r2SCAN+rVV10 gives the (100) facet of Pb3SnTe4 in Pm-3m (outermost layer PbSnTe2, subsurface Pb2Te2, from the bulk band edges) an electron affinity of 3.82 eV. HSE06 gives the (110) facet of BiAl2S4 in P4/nnc (outermost layer half a layer of Bi, subsurface S, from the bulk band edges) an electron affinity of 2.56 eV.